## (101) surface of α-cristobalite SiO2 with a single-silanol density of 4.9 nm⁻², Al atom (bonded to 2 C and Cl, and to O of the surface) of intact adsorbed [AlMe2Cl]2, coverage 0.61 per nm²
r2SCAN ΔSCF on r2SCAN+rVV10 geometries results
remark: its lab check passed, but had no case like this; partly dissociated, with a bond stretched by over 18%; its calibration, in a metal, may not carry over
Al 2p3/2 BE (vs. E_vac of the adsorbate-free surface, one-point calibration to experiment): 79.48 eV

## AlN(0001), with three F for every four top Al atoms, surface Al atom (bonded to 3 N and F; 1.8 Å below the adsorbate-free surface's top heavy atom) beside intact adsorbed WF6, coverage 1.00 per nm²
HSE06 ΔSCF on r2SCAN+rVV10 geometries results
remark: its lab check passed, but had no case like this; the slab has an unscreened polarization field; the slab's own field lowers the top's lines by roughly 0.55 eV against the substrate's; its calibration, in a metal, may not carry over; a bond of the surface opens
Al 2p3/2 BE (vs. E_vac of the adsorbate-free surface, one-point calibration to experiment): 80.99 eV